Calculated properties

[HSE06] triclinic Ga₅Al₃N₄P₄ [P1]: ΔE_mix vs. Cm Ga₂NP and Cm Al₂NP = 17.63 meV per atom